Calculated properties

The (11-21) surface of Ca2LaCu6 [P6/mmm] (ending in 3 Cu over Ca2La) was studied in r²SCAN, where its surface energy equals 0.89 J m-2.
Within HSE, Zr-vacancy-assisted migration of Zr-site Mg in ZrO$_2$ (monoclinic, -6 charge state) (remark: The guest and the vacancy have formal charges of one sign, so they may repel, and be kept together only by the definition; this method missed its lab check) is found to have a [0 0 1] migration barrier of 2.01 eV.
Within r²SCAN, the (001) surface of Co2RhPt [P4/mmm] (ending in 2 Co over RhPt) is found to have a work function Φ of 4.32 eV.
The (131) surface of Mg5NiO6 [C2/m] (ending in Mg5NiO6 over Mg5NiO6, from the bulk band edges) was studied in r2SCAN+U, where its conduction band minimum below the vacuum level equals 0.81 eV.
Within r²SCAN, a half-Heusler ZrCoBi(110) slab (top layer ZrCoBi, then ZrCoBi) is found to have a surface energy of 1.58 J m-2.
Antisite Zn on the Ga sublattice complexed with an In vacancy in InGaZnO$_4$ [P2/m, No. 10] (chemically ordered alloy) was studied in r²SCAN (remark: the host may rearrange around Zn_Ga–v_In(-1); Zn_Ga–v_In can rearrange into a lower defect), where its E(1-/3-) - E$_{VBM}$ equals 0.64 eV.
B on the Si site complexed with an O interstitial in beta-Si$_3$N$_4$ was studied in HSE (remark: B_Si–O_i(+1) can rearrange into a lower defect; B_Si–O_i can rearrange into a lower defect), where its M$_{tot}$ (q = +1) equals 0 μB.
Within r2SCAN+rVV10, C$_5$H$_3$CdN$_5$O$_2$ [P2$_1$/c, No. 14] is found to have a repeat distance per layer in the bulk of 11.36 Å and a nearest atom-pair distance across the interlayer gap of 2.27 Å.